Simulation summary

Formula & Space group & Case & Method & Remark & Result \\
\hline
Pt3Ni2Al & Cmmm & (010) surface, 11.6 Å film & GGA-PBEsol & - & vacuum work function 5.24 eV \\
AuCu2In4 & C2/m & - & DFT-LDA & - & electronic density of states near the Fermi level (within about 0.2 eV) 0.356 states/eV per atom \\
TaW2Co12 & I4/m & - & r2SCAN meta-GGA & - & net magnetic moment μ 1.07 μB/atom \\
Ca3ZrPd4 & P4/mmm & - & HSE06 hybrid DFT & - & electronic density of states near the Fermi level (within about 0.2 eV) 0.441 states/eV per atom \\
TiAl5 & C2/m & (100) surface, 11.7 Å film & vdW-DF-cx & - & vacuum work function 4.11 eV \\
tetragonal ordered Sr$_{0.75}$Ca$_{0.25}$S & P4/mmm, tetragonal & N incorporated on the S sublattice (next to 6 Sr), substituted fraction x = 1/16 & rev-vdW-DF2 & - & net magnetic moment of the simulation cell (spin only) 1.002 μB; maximum site-projected spin moment 0.535 μB \\
tetragonal Rh$_{5}$CuAl$_{4}$ & P4/mmm, tetragonal & (110) face, 6.3 Å thin film & HISS & doubtful: it includes the strain energy of another functional's geometry & γ$_{surf}$ 2.31 J m⁻² \\
PtAg2 & P-3m1 & (10-11) surface, 9.2 Å film & HISS & doubtful: it includes the strain energy of another functional's geometry & γ$_{surf}$ 1.32 J m⁻² \\